[rev-vdW-DF2] the reaction cyclo[C(CCH3)CHCH(O)CHCH]* + O* → cyclo[C(CCH2)CHCH(O)CHCH]* + OH* on Ru(10-11): dTS(C-H), breaking bond = 1.43 Å, H-O bond length in the transition state (forming bond) = 1.36 Å, rigid-slab imaginary frequency at the first-order saddle point, given as a positive number = 1454 cm-1, net atomic Bader charges summed over the adsorbate in the transition state = -1.85 e, zero-point energy correction to the forward activation energy = -0.12 eV
[rev-vdW-DF2] CCHCHC* + O* → CCHCC* + OH* step on the (110) surface of Mo: dTS(C-H), breaking bond = 1.56 Å, H-O bond length in the transition state (forming bond) = 1.26 Å, rigid-slab imaginary frequency at the first-order saddle point, given as a positive number = 1565 cm-1, net atomic Bader charges summed over the adsorbate in the transition state = -2.73 e, zero-point energy correction to the forward activation energy = -0.16 eV
[rev-vdW-DF2] CHOH(a) → COH(a) + H(a) on the (110) face of CsCl-prototype RuSi terminated by both Ru and Si: dTS(C-H), breaking bond = 1.45 Å, rigid-slab imaginary frequency at the first-order saddle point, given as a positive number = 523 cm-1, net atomic Bader charges summed over the adsorbate in the transition state = -0.87 e, zero-point energy correction to the forward activation energy = -0.14 eV
[rev-vdW-DF2] the reaction CH3CC* → CH2CC* + H* on Ni/Si-terminated NiSi(111): dTS(C-H), breaking bond = 1.54 Å, rigid-slab imaginary frequency at the first-order saddle point, given as a positive number = 1037 cm-1, net atomic Bader charges summed over the adsorbate in the transition state = -2.20 e, zero-point energy correction to the forward activation energy = -0.18 eV
[rev-vdW-DF2] CH3CHCH2* → CH2CHCH2* + H* step on the Si-terminated IrSi(011) slab (axes b < a < c): dTS(C-H), breaking bond = 1.31 Å, rigid-slab imaginary frequency at the first-order saddle point, given as a positive number = 332 cm-1, net atomic Bader charges summed over the adsorbate in the transition state = -0.24 e, zero-point energy correction to the forward activation energy = -0.14 eV
[rev-vdW-DF2] the reaction CH2NCH* → CH2NC* + H* on Si-terminated NiSi2(111): dTS(C-H), breaking bond = 1.57 Å, rigid-slab imaginary frequency at the first-order saddle point, given as a positive number = 1028 cm-1, net atomic Bader charges summed over the adsorbate in the transition state = -1.44 e, zero-point energy correction to the forward activation energy = -0.21 eV
[rev-vdW-DF2] H-transfer step from adsorbed C2H5 to the Pt(111) surface, C2H5* → C2H4* + H*: dTS(C-H), breaking bond = 1.53 Å, rigid-slab imaginary frequency at the first-order saddle point, given as a positive number = 804 cm-1, net atomic Bader charges summed over the adsorbate in the transition state = 0.19 e, zero-point energy correction to the forward activation energy = -0.13 eV
[rev-vdW-DF2] reaction Rh(acac)(cod)* → Rh(cyclo[CH2CH2CHCHCH2CHCHCH])(acac)* + H* on Rh(111) precovered with 1.3 acac per nm², 1.57 nm² cell, acac: acetylacetonate, cod: 1,5-cyclooctadiene: dTS(C-H), breaking bond = 1.51 Å, rigid-slab imaginary frequency at the first-order saddle point, given as a positive number = 908 cm-1, net atomic Bader charges summed over the adsorbate in the transition state = -0.34 e, zero-point energy correction to the forward activation energy = -0.19 eV
[rev-vdW-DF2] CH3CHCH* → CH3CCH* + H* on the Al-terminated θ-CuAl2(001) surface: dTS(C-H), breaking bond = 1.76 Å, rigid-slab imaginary frequency at the first-order saddle point, given as a positive number = 635 cm-1, net atomic Bader charges summed over the adsorbate in the transition state = -2.24 e, zero-point energy correction to the forward activation energy = -0.16 eV
[rev-vdW-DF2] H-transfer step from adsorbed C2H5 to the W(110) surface, C2H5* → CH3CH* + H*: dTS(C-H), breaking bond = 1.64 Å, rigid-slab imaginary frequency at the first-order saddle point, given as a positive number = 894 cm-1, net atomic Bader charges summed over the adsorbate in the transition state = -0.79 e, zero-point energy correction to the forward activation energy = -0.15 eV
[rev-vdW-DF2] C6H6* → cyclo[CCHCHCHCHCH]* + H* on the Ni(111) surface: dTS(C-H), breaking bond = 1.85 Å, rigid-slab imaginary frequency at the first-order saddle point, given as a positive number = 796 cm-1, net atomic Bader charges summed over the adsorbate in the transition state = -0.44 e, zero-point energy correction to the forward activation energy = -0.20 eV
[rev-vdW-DF2] the reaction CH2CH* → CH2C* + H* on Al-terminated Al3Ta(110): dTS(C-H), breaking bond = 1.65 Å, rigid-slab imaginary frequency at the first-order saddle point, given as a positive number = 690 cm-1, net atomic Bader charges summed over the adsorbate in the transition state = -2.05 e, zero-point energy correction to the forward activation energy = -0.17 eV
[rev-vdW-DF2] H-transfer step from adsorbed CH3CHCHC to the Ir(111) surface, CH3CHCHC* → CH2CHCHC* + H*: dTS(C-H), breaking bond = 1.49 Å, rigid-slab imaginary frequency at the first-order saddle point, given as a positive number = 747 cm-1, net atomic Bader charges summed over the adsorbate in the transition state = -0.35 e, zero-point energy correction to the forward activation energy = -0.13 eV
[rev-vdW-DF2] CH3C* → CH2C* + H* on the Si-terminated CoSi2(111) surface: dTS(C-H), breaking bond = 1.61 Å, rigid-slab imaginary frequency at the first-order saddle point, given as a positive number = 1070 cm-1, net atomic Bader charges summed over the adsorbate in the transition state = -1.15 e, zero-point energy correction to the forward activation energy = -0.16 eV
[rev-vdW-DF2] CH2N* → HCN* + H* on the Si-terminated Mo5Si3(110) surface (remark: the barrier may be too low, as DFT didn't follow the whole path): dTS(C-H), breaking bond = 1.90 Å, rigid-slab imaginary frequency at the first-order saddle point, given as a positive number = 491 cm-1, net atomic Bader charges summed over the adsorbate in the transition state = -1.49 e, zero-point energy correction to the forward activation energy = -0.17 eV
[rev-vdW-DF2] CH3CCH* dissociation to CH2CCH* + H* on the Al3Sc(111) surface exposing both Al and Sc: dTS(C-H), breaking bond = 1.71 Å, rigid-slab imaginary frequency at the first-order saddle point, given as a positive number = 870 cm-1, net atomic Bader charges summed over the adsorbate in the transition state = -2.23 e, zero-point energy correction to the forward activation energy = -0.17 eV
[rev-vdW-DF2] H-transfer step from adsorbed CHCHCHCHCHO to the Co(0001) surface, CHCHCHCHCHO* → CHCHCHCHCO* + H*: dTS(C-H), breaking bond = 1.61 Å, rigid-slab imaginary frequency at the first-order saddle point, given as a positive number = 749 cm-1, net atomic Bader charges summed over the adsorbate in the transition state = -1.28 e, zero-point energy correction to the forward activation energy = -0.12 eV
[rev-vdW-DF2] the reaction Ni(tmeda)Cl2* → Ni(CH3N(CH2)CH2CH2N(CH3)CH3)Cl2* + H* on Al/Ni-terminated NiAl(110), tmeda: tetramethylethylenediamine (remark: the barrier may be too low, as DFT didn't follow the whole path): dTS(C-H), breaking bond = 1.60 Å, rigid-slab imaginary frequency at the first-order saddle point, given as a positive number = 1030 cm-1, net atomic Bader charges summed over the adsorbate in the transition state = -0.95 e, zero-point energy correction to the forward activation energy = -0.19 eV
[rev-vdW-DF2] dissociation of adsorbed cyclo[CH2CH2CH2CH2CH] into cyclo[CH2CH2CH2CHCH]* and H* on Co/Si-terminated CoSi(100): dTS(C-H), breaking bond = 1.54 Å, rigid-slab imaginary frequency at the first-order saddle point, given as a positive number = 798 cm-1, net atomic Bader charges summed over the adsorbate in the transition state = -0.17 e, zero-point energy correction to the forward activation energy = -0.13 eV
[rev-vdW-DF2] the reaction Ta(N(CH3)2)* → Ta(CH3NCH2)* + H* on N-terminated ε-TaN(10-11) (remark: the barrier may be too low, as DFT didn't follow the whole path): dTS(C-H), breaking bond = 1.54 Å, rigid-slab imaginary frequency at the first-order saddle point, given as a positive number = 814 cm-1, net atomic Bader charges summed over the adsorbate in the transition state = 0.78 e, zero-point energy correction to the forward activation energy = -0.15 eV
[rev-vdW-DF2] CH3CH(CH3)NCHCHNC(CH)CH3* dissociation to CH3CH(CH3)NCCHNC(CH)CH3* + H* on the CoAl(110) surface exposing both Al and Co (remark: the program warned about an electronic state): dTS(C-H), breaking bond = 1.46 Å, rigid-slab imaginary frequency at the first-order saddle point, given as a positive number = 629 cm-1, net atomic Bader charges summed over the adsorbate in the transition state = -2.22 e, zero-point energy correction to the forward activation energy = -0.12 eV
[rev-vdW-DF2] surface reaction C2H5(a) → CH3CH(a) + H(a) on the Si termination of TiSi(210) (unit cell axes b < c < a) (remark: the barrier may be too low, as DFT didn't follow the whole path): dTS(C-H), breaking bond = 1.62 Å, rigid-slab imaginary frequency at the first-order saddle point, given as a positive number = 590 cm-1, net atomic Bader charges summed over the adsorbate in the transition state = -1.29 e, zero-point energy correction to the forward activation energy = -0.17 eV
[rev-vdW-DF2] CH2N(CH2)CHC* dissociation to CH2N(CH)CHC* + H* on Ni-terminated δ-Ni2Si(100) (cell axes ordered b < a < c): dTS(C-H), breaking bond = 1.97 Å, rigid-slab imaginary frequency at the first-order saddle point, given as a positive number = 296 cm-1, net atomic Bader charges summed over the adsorbate in the transition state = -1.32 e, zero-point energy correction to the forward activation energy = -0.17 eV
[rev-vdW-DF2] the reaction CCCHCHCHO* → CCCHCCHO* + H* on Cu(111): dTS(C-H), breaking bond = 1.65 Å, rigid-slab imaginary frequency at the first-order saddle point, given as a positive number = 817 cm-1, net atomic Bader charges summed over the adsorbate in the transition state = -1.06 e, zero-point energy correction to the forward activation energy = -0.21 eV